Calculated properties

| crystal | method | remark | result |
|---|---|---|---|
| Ta(110) on YTaO4(010) | r2SCAN+rVV10 | this method failed a lab check: a work of adhesion's change between two substrates | work of separation W_sep 1.72 J m⁻²; effective work of adhesion min(W_sep, 2γ_metal) 1.72 J m⁻²; contact angle (CA) 113 degrees |
| RbDyO2(10-14) covered by CaF2(110), coincidence cell 4 | r2SCAN+rVV10 with HSE06 band edges | 4f levels left out | valence-band edge of CaF2 above that of RbDyO2 -3.32 eV; conduction-band edge of CaF2 above that of RbDyO2 1.14 eV |
| Ti(0001) on MgO(001) (rock salt structure) | r2SCAN+rVV10 with HSE06 band edges | - | barrier height ΦBn 1.96 eV |
| Ca(100)/HfMo2(111) interface, coincidence cell 4 | r2SCAN+rVV10 | - | work of separation W_sep 2.27 J m⁻²; shortest interfacial contact distance 2.91 Å; work function of Ca minus that of HfMo2 -1.95 eV |